Simulation summary

| crystal | symmetry | system | theory | remark | result |
|---|---|---|---|---|---|
| monoclinic SrVO₃ | P2₁/m, no. 11 | neutral oxygen vacancy, Wyckoff 2e, x = 0.52, y = 0.25, z = 0.12, oxygen-rich growth conditions | r2SCAN+U | - | E_f 5.57 eV |
| tetragonal Ba₂TiSi₂O₈ | P4bm, no. 100 | titanium-on-silicon antisite defect | r2SCAN with HSE06 band edges | further charges may be stable | (+/0) level relative to the valence band maximum 0.99 eV; (+/0) level's depth below the conduction band minimum 4.86 eV; (0/-) level relative to the valence band maximum 5.13 eV; (0/-) level's depth below the conduction band minimum 0.72 eV |
| L21 YAg₂In | - | (111) slab, outermost layer a half-occupied layer of Ag, subsurface In and, on the other side, outermost layer a half-occupied layer of Ag, subsurface Y | r²SCAN | - | mean surface excess energy per unit area 1.21 J/m²; mean surface stress (fxx + fyy)/2 (tension positive) 1.4 N/m |
| m-zirconia | - | lanthanum-gallium pair (La_{Zr}–Ga_{Zr}) | HSE06 | the host may rearrange around Ga_Zr–La_Zr(0) | metastable (0/-) level relative to the valence band maximum 1.78 eV; metastable (0/-) level's depth below the conduction band minimum 3.43 eV |